Simulation summary

r2SCAN+U gives Ni16VSi7O32 (space group P-43m) (remark: the magnetic order is undecided) a total magnetic moment per atom of 0.02 μB/atom.
r2SCAN meta-GGA gives Fe6Al2C (space group Fm-3m) an E_form of -0.03 eV per atom.